Calculations on LiAg3O4 [Cmmm, orthorhombic] with r2SCAN yield an enthalpy of formation of -0.5 eV atom⁻¹.
Calculations on Mg2CdZn2Se5 [Imm2, orthorhombic] with r2SCAN+rVV10 yield a highest AO figure of merit for longitudinal acoustic waves of 3.25 10⁻¹⁵ s³/kg, a maximum Brillouin figure of merit n⁷p²/(ρv) of 20.0 10⁻⁹ m² s/kg, a dn_avg/dP of -1.38 10⁻³ per GPa and a maximum stress-optic coefficient of 22.06 per TPa.
With r2SCAN, we obtain for the (010) face of BaFeF4 [Cmc21, orthorhombic] a surface energy σ of 0.4 J/m².
With the Bethe-Salpeter equation for an X-ray absorption spectrum (on r2SCAN's bands), we obtain for Ba2GeP2 [P21/c, monoclinic] (remark: at one of P's 2 sites) a X-ray absorption cross section at the first maximum of the phosphorus K edge from the Bethe–Salpeter equation of 0.19 Mb.
With Boltzmann equation in r2SCAN+rVV10, with Cd's mass set to 65.4, we obtain for MgCdSe2 [Pmn21] (temperature: 300, mass of: Cd, mass: 65.4) an off-diagonal share of the phonon thermal conductivity at 300 K from r2SCAN Boltzmann transport with one atomic species assigned a different mass of 1.00 %, a four-phonon contribution to the total scattering rate of heat-carrying phonons at 300 K with one element's mass modified (BTE, r2SCAN) of 20.0 %, a κ-weighted median phonon MFP at 300 K with mass substitution on one element (Boltzmann transport, r2SCAN meta-GGA) of 108.8 nm, an a-axis lattice thermal conductivity κ_lat at 300 K with mass substitution on one element (r2SCAN, phonon BTE) of 7.54 W m⁻¹ K⁻¹, a r2SCAN lattice thermal conductivity κ_lat in the b direction at 300 K from the Boltzmann transport equation with one element's mass altered of 6.16 W m⁻¹ K⁻¹ and a κL along c at 300 K (r2SCAN BTE, mass of one atomic species changed) of 6.80 W m⁻¹ K⁻¹.
With r2SCAN, we obtain for the (10-2) face of hexaindium heptasulfide (In6S7) [P21/m, monoclinic] a surface energy σ of 0.3 J/m².
Calculations on SrCa2AlN3 [P21/c] with DD-RSH-CAM with spin-orbit coupling yield a calculated Eg of 3.8 eV.
Calculations on B-type lutetium oxide with r2SCAN yield an electronic contribution to the dielectric constant from r2SCAN of 4.15. In experiments on Lu2O3 (Ia-3), the electronic permittivity is 4.
With Boltzmann equation in r2SCAN, we obtain for Li2SrSiTe4 [I-42m, tetragonal] a relative coherence contribution to the lattice thermal conductivity at 300 K (BTE, r2SCAN) of 6.54 %, a κL anisotropy (max/min) at 300 K from the r²SCAN phonon BTE of 1.31, a 300 K lattice thermal conductivity (LTC) in the lowest-κ direction from r2SCAN Boltzmann transport calculations of 1.08 W m⁻¹ K⁻¹, a mean fractional phonon linewidth at T = 300 K from r²SCAN Boltzmann transport calculations of 2.67 % and a mean phonon thermal conductivity at 300 K calculated with the r2SCAN functional of 1.3 W m⁻¹ K⁻¹.
Calculations on Y4Ni3Ge [Pmm2, orthorhombic] with r2SCAN yield a mass density of 5.99 g/cm^3, an E_hull (compound itself excluded from the hull) of 39 meV atom⁻¹, a cohesive energy per atom of 4.82 eV atom⁻¹ and a DOS(EF) of 0.72 per eV per atom.
Calculations on Ti6ON2 [P-31m, trigonal] with PBEsol yield an intrinsic (phonon-limited) resistivity along the easy transport direction at 300 K of 51.72 micro-ohm cm, a ρ_max/ρ_min over crystal directions of 1.62, a Ziman resistivity ρe-ph at T = 77 K of 6.12 micro-ohm cm, a temperature coefficient of resistivity (TCR) due to electron-phonon scattering at 300 K of 0.423 % per K, a Drude relaxation time at 300 K of 6.9 fs and a ħω_p (PBEsol) of 3.21 eV.
Calculations on BaAgGe [P63/mmc, hexagonal] with r2SCAN yield a modulus of rigidity (G) of 19 GPa and an E of 51 GPa.